DFT results

Sc6Sn2C in P-3m1 by r²SCAN+rVV10 -> formation energy -0.72 eV per atom
TiW2O8 in P-3m1 by rVV10 -> formation energy -2.51 eV per atom
Ti4NiGaC2 in P-6m2 by vdW-DF-cx (remark: doubtful: it includes the strain energy of another functional's geometry) -> formation energy -0.72 eV per atom
Li6H5F in C2/m, No. 12 by LDA -> formation energy -0.95 eV per atom
LaSi2Al2 in I4/mmm, No. 139 by HSE06 (remark: doubtful: it includes the strain energy of another functional's geometry) -> formation energy -0.41 eV per atom
PtZn2Ge in P63/mmc, No. 194 by PBEsol -> formation energy -0.27 eV per atom
Zn2Sc2Zr in I4/mmm, No. 139 by LDA (remark: doubtful: it includes the strain energy of another functional's geometry) -> formation energy -0.16 eV per atom
MgZn2Se3 in Cm, No. 8 by WC -> formation energy -0.82 eV per atom
Sr3VBiO8 in R3m, No. 160 by AM05 -> formation energy -2.32 eV per atom
IrZnCuGa in F-43m, No. 216 by optB88-vdW -> formation energy -0.09 eV per atom
ZrCuAl2 in P4/mmm, No. 123 by OFR2 -> formation energy -0.44 eV per atom
WRu2Ag in Cmcm, No. 63 by r²SCAN+SOC -> formation energy 0.38 eV per atom
MnCoB in Ima2, No. 46 by SevenNet-0 (machine-learned potential) -> formation energy -0.34 eV per atom
Ta2GeB in P63/mmc, No. 194 by LDA -> formation energy -0.55 eV per atom
HgIn2Se4 in P-42m by PET-OMat-S (machine-learned potential) -> formation energy -0.46 eV per atom
Sc2PtAg in P4/mmm, No. 123 by SOGGA -> formation energy -0.74 eV per atom